Calculated properties

Task: estimate the r²SCAN result for O diffusion along the coincident-site Cu(111)/Si3N4(0001) heterointerface (β-Si3N4) (domain-matched at 9:1 surface unit cells, 0° twist, Si3N4 carrying strains of -0.3% and -0.3%) (remark: this method missed its lab check; an idealized interface).
Answer: interstitial O E_m ∥ [-101] 2.97 eV and interstitial O E_m ∥ [1-21] 2.97 eV

Q: What does RPBE give for O diffusion along the coincidence interface of Cu(111) with Si-terminated 3C-SiC(111) (matched at 13:9 surface cells, rotated by 13.9°, SiC strained by -1.4% and -1.4%) (remark: the same calculation in r2SCAN missed its lab check; an idealized interface)?
A: The interstitial O E_m ∥ [-101] is 1.84 eV and the interstitial O E_m ∥ [1-21] is 1.84 eV.

Q: What does PBEsol give for O migration along the fcc Cu Σ11 (332)[1-10] symmetric tilt GB (remark: the same calculation in r2SCAN missed its lab check)?
A: The interstitial O E_m ∥ [1-10] is 0.29 eV and the interstitial O E_m ∥ [11-3] is 1.28 eV.

Q: What does PBEsol give for O diffusion along the coherent interface of Ir(111) with Ru(0001) (matched at 1:1 surface cells, rotated by 0°, Ru strained by 0.5% and 0.5%) (remark: the same calculation in r2SCAN missed its lab check; an idealized interface)?
A: The interstitial O E_m ∥ [-101] is 1.34 eV and the interstitial O E_m ∥ [1-21] is 1.34 eV.